Calculated properties

With DFT-PBEsol, we obtain for tetragonal ordered ZnSe0.2Te0.8 [I-4m2, tetragonal] a formation energy per atom of -0.44 eV atom⁻¹.